Computed values

According to HSE06 (relaxed in HSE06), one H atom captured in an O vacancy in a-GaSnZnO_x (Ga:Sn:Zn = 1:2:4) (remark: a learned potential made the glass; not checked against measurements; leaves out levels buried in the valence band; some of its traps are shallow in r2SCAN, and may ionise in a larger cell) has a site-to-site standard deviation of the filled Kohn-Sham defect level, q = -1 of 0.22 eV.
At the HSE level, vacant O site in amorphous Ga–Sn oxide (Ga:Sn = 1:1) (remark: a learned potential made the glass; probably too shallow; leaves out levels buried in the valence band; some of its traps are shallow in r2SCAN, and may ionise in a larger cell) shows a site-to-site standard deviation of the filled Kohn-Sham defect level, q = 0 of 0.50 eV.
According to r²SCAN, one H atom captured in an O vacancy in a-InWZnO_x (In:W:Zn = 3:1:2) (remark: a learned potential made the glass; not checked against measurements; leaves out levels buried in the valence band) has a site-to-site standard deviation of the filled Kohn-Sham defect level, q = -1 of 0.29 eV.